| crystal | space group | theory | theoretical Eg [eV] |
|---|---|---|---|
| ScPdAs (scandium palladium arsenide) | F-43m | r2SCAN0 | 1.4 |